transition-state theory on r²SCAN+rVV10 predicts that the reaction C3H9Si* + H2O → C3H10OSi + H* at a full inhibitor layer of (dimethylamino)trimethylsilane (bound by SiMe3(NMe2) + H* → SiC3H9* + C2H7N; 2.0 per nm²) on β-Si3N4(0001) surface with OH and NH densities of 6.0 and 6.0 nm⁻², respectively (cell footprint 1.50 nm², gas pressure set to 10 Pa) (remark: this method missed its lab check on layers' densities and losses; the slab has a lower form) has a log10 of the site-normalised net rate (s⁻¹) at 150 °C, parallel reactions not considered of -12.8, a log10 of the site-normalised net rate (s⁻¹) at 250 °C, parallel reactions not considered of -10.3, a log10 of the site-normalised net rate (s⁻¹) at 350 °C, parallel reactions not considered of -8.6 and a log10 of the site-normalised net rate (s⁻¹) at 450 °C, parallel reactions not considered of -7.3.
r²SCAN+rVV10//rev-vdW-DF2 gives the dissociation of adsorbed H2O into adsorbed OH and H on Ru(10-15) (remark: not checked against measurements) an energy change of the surface reaction, each species adsorbed on its own of -0.91 eV.
r²SCAN+rVV10 predicts that the reaction Zr(NMe2)4 → Zr(NMe2)3* + NMe2* (Zr(NMe2)4 = tetrakis(dimethylamido)zirconium) on bare Co(0001) slab (A = 0.84 nm² per cell) (remark: crowded by its periodic images) has a Zr–N separation at the saddle point for the bond that breaks of 3.00 Å and a lower limit on the imaginary-mode wavenumber at the TS of 152 cm⁻¹.
LAK on r²SCAN geometries gives an O atom (bonded to 1 In and 3 Zn; 3.62 Å from the defect) at interstitial H (charge -1; as a hydroxyl; nearest metals Zn at 2.4 Å, Zn at 2.4 Å, Ga at 3.1 Å, In at 3.4 Å and Ga at 3.4 Å) in amorphous indium gallium zinc oxide with an atomic ratio of In:Ga:Zn = 1:1:4 (remark: such values missed their lab check; a learned potential made the glass; metals trap two of the electrons, and in HSE06 such forms are almost never as stable as charge +1) a ¹⁷O C_Q of -2.14 MHz.